Calculated properties

Sb3Ga2P3As2 (space group #160); PBEsol; volume: 26.6 Å³/atom